{"formula": "F at the Σ3 (111)[1-10] symmetric tilt grain boundary (coherent twin) in fcc Ir", "case": "substituting for Ir, 3.12 solute atoms per nm²", "xc": "DFT-r2SCAN", "shortest F-Ir distance [Å]": 2.39, "Bader charge of the F solute [e]": -0.67, "expansion normal to the boundary, relative to the clean one [Å]": -0.03}